CuNiAl (P3m1) / SevenNet-0 (machine-learned potential) / lowest zone-center optical phonon frequency (negative if imaginary): 108.2 cm-1